Simulation summary

Compound	Case	Theory	Remark	Result
amorphous SiO₂ with 4.1 OH/nm²	reaction O-H* + TiBr4 → O-TiBr3* + HBr at a full inhibitor layer of (dimethylamino)trimethylsilane (bound by SiMe3(NMe2) + H* → SiC3H9* + C2H7N; 2.8 per nm²), 1.45 nm² periodic slab, gas held at 10 Pa	transition-state theory on HSE06-D3(BJ)//r2SCAN+rVV10	not checked against measurements; one patch of a glass that a learned potential made; the slab has a lower form; with estimated vibrations	base-10 logarithm of the per-site net rate in s⁻¹ at 250 °C, assuming no competing reactions -15.6; base-10 logarithm of the per-site net rate in s⁻¹ at 400 °C, assuming no competing reactions -12.4; base-10 logarithm of the per-site net rate in s⁻¹ at 550 °C, assuming no competing reactions -10.3
pristine TiN(100)	reaction Ru(EtCp)2 → C14H17Ru* + H* (by C-H scission, on the surface's metal atoms; Ru(EtCp)2 = bis(ethylcyclopentadienyl)ruthenium) at a full inhibitor layer of diethyl disulfide (bound by Et2S2 → 2 C2H5S*; 2.8 per nm²), 1.78 nm² periodic slab, gas held at 10 Pa	transition-state theory on optB88-vdW//r2SCAN+rVV10	not checked against measurements; from a constrained structure, not a true saddle; its electronic state is in doubt; the final products' energy is unknown; with estimated vibrations	base-10 logarithm of the per-site net rate in s⁻¹ at 150 °C, assuming no competing reactions -24.7; base-10 logarithm of the per-site net rate in s⁻¹ at 250 °C, assuming no competing reactions -20.2; base-10 logarithm of the per-site net rate in s⁻¹ at 350 °C, assuming no competing reactions -17.1
amorphous HfO2 with 6.7 OH per nm²	trichloro(cyclopentadienyl)hafnium adsorbed on a full inhibitor layer of acetic acid (bound by AcOH + OH* → C2H3O2* + H2O; 6.7 per nm²), 1.19 nm² cell	HSE06-D3(BJ)//r2SCAN+rVV10	not checked against measurements; one patch of a glass that a learned potential made	adsorption energy for molecular (undissociated) adsorption, negative if favourable -1.23 eV
clean (0001) surface of ruthenium	reaction [C4H9O3Si]H* + RuO4 → [C4H9O3Si]RuO3(OH)* at a full inhibitor layer of butyltrihydroxysilane (bound by Si(nBu)(OH)3 → SiC4H11O3* + ½ H2; 5.1 per nm²), less one molecule per cell,, 1.57 nm² periodic slab, gas held at 10 Pa	transition-state theory on rev-vdW-DF2//r2SCAN+rVV10	not checked against measurements; from a constrained structure, not a true saddle; the reference layer relaxed to a lower form; the top may be a constrained point on the way into the layer; with estimated vibrations	log10 of the reactive uptake coefficient at 250 °C 0.0